Simulation summary

Within rev-vdW-DF2, an ordered monolayer of the amine C6H7N (R-NH2 → RNH2*, R = phenyl) on pristine (0001) facet of Re (surface density 4.36 molecules per nm², 2 in each cell) (remark: this kind of calculation missed its lab check; such tilts were far too large; not every molecule is bonded to the surface) is found to have an average chain tilt angle with respect to the surface normal of 42 degrees.
Within r²SCAN, a substrate-free layer, 3.1 nm thick, parallel to the (111) plane of TiSi2 (space group Fddd) (50-atomic-layer slab, Si termination on both sides, each truncated 0.28 Å above the underlying Si layer, current in the [10-1] direction at 300 K, axes chosen so that a < b < c) (remark: not checked against measurements; partly reconstructed from the ideal cut) is found to have a Sharvin conductance per width GSh/W at a Fermi-level offset of -0.2 eV of 19.4 G₀/nm, a Sharvin conductance per width GSh/W at a Fermi-level offset of -0.1 eV of 19.0 G₀/nm, a Sharvin conductance per width GSh/W at a Fermi-level offset of +0.1 eV of 15.6 G₀/nm and a Sharvin conductance per width GSh/W at a Fermi-level offset of +0.2 eV of 14.3 G₀/nm.
Within rev-vdW-DF2, a 3-atom Zn cluster on α-cristobalite SiO2(101) with 2.4 OSiMe3 and 2.4 OH per nm² (lowest form found, unreacted with the surface) (remark: the same calculation in r2SCAN+rVV10 missed its lab check; an atom lies within the surface; may include a change of the surface itself; includes the cost of raising sunken adatoms to the surface) is found to have an E_(N−1) + E1 − EN (adsorbed clusters and isolated adatom) of 0.13 eV.
hexafluoroacetylacetone (enol) adsorbed on hydroxylated β-Ga2O3(010), with 5.8 terminal OH and 5.8 bridging OH per nm² (coverage 0.73 per nm², intact) was studied in HSE06-D3//r²SCAN+rVV10 (remark: not checked against measurements), where its adsorption energy E_ads (negative = exothermic) equals -0.99 eV.
He bound to a monovacancy in Al (space group Fm-3m) (He adjacent to 12 Al) was studied in r²SCAN, where its smallest ħω of the three localized He modes in a rigid host lattice equals 47 meV, its second-lowest of the three local vibrational mode energies of He (host atoms fixed) equals 47 meV and its highest He vibrational frequency ħω in the rigid-lattice approximation equals 47 meV.
Within DD-PBE0 on HSE06 geometries, Al-site Zn next to N-site C in AlN (charge -1, spin 1/2, about C3v symmetry, nucleus: N with 4 Al at 1.88 to 1.92 Å, 2.97 Å from the atom with the most spin, mean of 3 alike) is found to have a ¹⁴N isotropic hyperfine coupling constant of 5.95 MHz, a dipolar hyperfine coupling T of ¹⁴N (A∥ = A_iso + 2T) of 1.88 MHz, an e²Qq/h (¹⁴N) of 0.11 MHz and a Voronoi spin population of the atom of 0.034 electrons.
Within r²SCAN+rVV10, the reaction Si2H6(g) → SiH3* + SiH3* (dissociative adsorption) at two neighbouring top atoms (bare Si and bare Si) on 4H-SiC(0001), otherwise H-terminated (0.98 nm² supercell) (remark: its electronic state is in doubt) is found to have a difference in zero-point energy between the product and the separated reactants (product minus reactants) of 0.10 eV.
Zr in place of one Ti atom 5.1 Å below the Si/Ti-terminated TiSi(210) surface (axes b < c < a) was studied in rev-vdW-DF2 (remark: this method missed its lab check on pure metals), where its energy to replace one titanium atom with zirconium using the elemental solids as reservoirs equals -0.03 eV.
Within rev-vdW-DF2, the band of the in-plane vibration of H bonded to three Rh (one mode per cell) at the reacting site before the step C5H5* + H* → CpH (earlier: CpH dissociates at a bond to H) on pristine Rh(111) slab (1.0 nm² surface cell) (remark: not checked against measurements) is found to have an infrared intensity I⊥ (per cell, field perpendicular to the surface plane) of 0.0 km/mol.
Within HSE06, Ge-site Mn in argutite (GeO2) (charge -1, spin 2, about D2h symmetry, nucleus: Ge with 6 O at 1.85 to 1.93 Å, 2.86 Å from the atom with the most spin, mean of 2 alike) (remark: the isotropic part lacks core polarization) is found to have a ⁷³Ge A-tensor principal component with the smallest absolute value of -3.70 MHz, an intermediate-magnitude principal value of the ⁷³Ge hyperfine tensor of -3.74 MHz and a ⁷³Ge principal hyperfine coupling constant (largest in magnitude) of -4.24 MHz.
Within ωB97X-D3(BJ), the reactant complex (RC) of the protolysis Ga(C2H5)2(OH)(g) + H2O(g) → Ga(C2H5)(OH)2(g) + C2H6(g) (spin singlet) is found to have a length of the Ga–C bond that is cleaved in the reaction of 1.97 Å, a gallium-carbon bond order from Mayer analysis for the bond that the reaction breaks of 1.00, a length of the H–O bond that is cleaved in the reaction of 0.97 Å, a hydrogen-oxygen bond order from Mayer analysis for the bond that the reaction breaks of 0.96, a Ga–O distance (bond formed in the reaction) of 2.21 Å and a Mayer bond order of the Ga–O bond formed in the reaction of 0.34.
the gas-phase dissociative ionization e⁻ + W(CO)3(N2) → W(CO)3 + N2⁺ + 2 e⁻ was studied in CCSD(T)//ωB97X-D3(BJ) (remark: not checked against measurements), where its thermochemical reaction threshold ΔE(0 K) equals 16.48 eV.
F on O's site next to Ge on La's site in hexagonal La2O3 (space group P-3m1) (charge +1, spin 1/2, on the O site with 6 La at a mean 2.73 Å, about Cs symmetry, nucleus: La with 7 O at 2.34 to 2.70 Å, 3.48 Å from the atom with the most spin) was studied in r²SCAN on HSE06 geometries (remark: this charge is never the stable one; the isotropic part lacks core polarization), where its A_iso(¹³⁹La) equals 16.0 MHz and its b(¹³⁹La) (A∥ = a_iso + 2b) equals 0.62 MHz.
Within optB88-vdW//rev-vdW-DF2, the reaction Ir(cod)Cp(g) + 67/2 N2O(g) → Ir(s) + 12 CO2(g) + CO(g) + 67/2 N2(g) + 17/2 H2O(g) (cod: 1,5-cyclooctadiene) (remark: this method missed its lab check, putting depositions too far uphill) is found to have a reaction energy without zero-point or thermal corrections of -81.27 eV, a reaction free energy at 200 °C with each gas at 1 bar of -97.85 eV, a reaction free energy at 300 °C with each gas at 1 bar of -100.98 eV and a reaction free energy at 400 °C with each gas at 1 bar of -104.17 eV.
Within rev-vdW-DF2, the band of the C-H stretch of CH2 bonded to three Mo (the higher in wavenumber of 2 such; one mode per cell) at the reacting site after the step Me* → CH2* + H* (earlier: Me is adsorbed alone) on bare Mo(110) (1.1 nm² cell) (remark: such values missed their lab check in r2SCAN+rVV10; the product may have lower forms) is found to have a harmonic frequency of 2953 cm⁻¹.
An O atom (bonded to 2 Ga and 1 Zn; 2.80 Å from the defect) at an O vacancy holding one H (charge +1; as H on metal; the missing O was bonded to 3 Ga; nearest metals Ga at 1.7 Å, Ga at 2.3 Å, Ga at 2.5 Å, Ga at 2.9 Å and Ga at 3.3 Å) in amorphous Ga-Zn mixed oxide with a molar Ga-to-Zn ratio of 5:1 was studied in LAK on r²SCAN geometries (remark: such values missed their lab check; a learned potential made the glass), where its nuclear quadrupole coupling constant C_Q of ¹⁷O equals 4.71 MHz.
Interstitial Ir in GaAs (net charge +2, electron spin 1/2, roughly Cs local symmetry) was studied in r²SCAN on HSE06 geometries, where its total spin population on the As atoms equals 0.37 electrons, its total spin population on the Ga atoms equals 0.18 electrons and its total spin population on the Ir atoms equals 0.45 electrons.
Within HSE06, Li on Y's site in YAG (Y3Al5O12) (space group Ia-3d) (remark: the host's gap may be too narrow) is found to have a (-1/-2) CTL above the VBM of 1.56 eV and a (-1/-2) CTL below the CBM of 4.72 eV.
An O atom (neighbours Ga at 1.87 Å (which has 4 O), Zn at 2.00 Å (4 O), Zn at 2.05 Å (4 O), Zn at 2.13 Å (4 O)) in amorphous Ga-Zn mixed oxide with a molar Ga-to-Zn ratio of 1:2 (defect-free quenched configuration #7, spectral broadening 1 eV, measured ZnO peak used as the energy calibration standard) was studied in LAK with a full core hole on r²SCAN geometries (remark: such values missed their lab check; a learned potential made the glass), where its O K-edge absorption onset at a cross section of 0.25 Mb equals 532.06 eV, its O K-edge XAS centroid (528–548 eV) equals 538.73 eV, its X-ray absorption peak energy Ep (O K edge, 1st of 3 peaks) equals 535.2 eV, its E_peak (O K-edge XAS, 2nd of 3 peaks) equals 537.8 eV and its position of the 3rd of 3 oxygen K-edge X-ray absorption peaks equals 544.4 eV.
Within r²SCAN+rVV10 with HSE06 band edges, Nb on Sb's site in BiSbTe3 (space group P2/m) (an ordered alloy, in the growth that favours it most, with chemical potentials relative to the elements of -1.37 eV for Nb and -0.12 eV for Sb) (remark: an unsure finite-size correction; not checked against measurements) is found to have an E_f(q = +2, EF = E_VBM) of 0.63 eV, an E_f(q = +1, EF = E_VBM) of 0.83 eV, an E_f(q = 0, EF = E_VBM) of 1.15 eV, an E_f(q = -1, EF = E_VBM) of 1.67 eV and a defect formation energy at mid-gap of 1.13 eV.
Within r²SCAN, La on Al's site next to interstitial O in alpha-Al2O3 (space group R-3c) (in its lowest form at each charge) (remark: not checked against measurements) is found to have a relaxation volume at charge -2, Fermi level at the top of the valence band of 29.3 Å³, an Ω_rel for q = -2 with EF at the conduction-band minimum of 13.4 Å³, a strain derivative of the defect formation energy, dE_f/dε, for biaxial tension in the (001) plane, q = -2, EF at the VBM of -1104 meV/%, a minimum ∂E_form/∂ε over orientations, uniaxial tension along [100] with lateral relaxation, charge state -2, Fermi level at Ev of -417 meV/% and a max. dE_f/dε over orientations (uniaxial stress ∥ [100], tensile ε > 0, q = -2, EF = E_VBM) of -367 meV/%.
Within r²SCAN+rVV10 with HSE06 band edges, Co on Mg's site in MgZnSe2 (space group P-4m2) (an ordered alloy, in the growth that favours it most, with chemical potentials relative to the elements of 0 eV for Co and -2.31 eV for Mg) (remark: not checked against measurements) is found to have an E_f(q = +1, EF = E_VBM) of -0.20 eV, an E_f(q = 0, EF = E_VBM) of 0.07 eV, an E_f(q = -1, EF = E_VBM) of 2.75 eV and a defect formation energy at mid-gap of 0.07 eV.
Within PBEsol with a finer k-mesh on r²SCAN+rVV10 geometries, a wurtzite Al0.67Sc0.33N(0001) film sandwiched between Ti-terminated TiN(111) electrodes under short-circuit conditions (8 cation planes thick, ordered alloy with zigzag chains of the rarer cation, rock-salt TiN strained to fit the film, abrupt single-domain model, with 1/3 H added for each outermost cation at its top interface) (remark: not checked against measurements; the electrode is strained by up to 5.6%) is found to have a [E(P↑) − E(P↓)]/A of -0.45 J m⁻².
the reaction Si2H6* → 2 SiH3* on Ru/Si-terminated CsCl-type RuSi(110) precovered with 12.3 F per nm² (supercell area of 0.97 nm²) was studied in r²SCAN+rVV10//rev-vdW-DF2 (remark: not checked against measurements; the surface itself rearranges; the layer rearranges into a lower form than its reference; an adsorbed state may be short-lived; it may split as it lands; the layer has a lower arrangement that the search missed; may include a further rebuilding of the surface), where its ΔE_rxn (species adsorbed separately) equals -1.16 eV.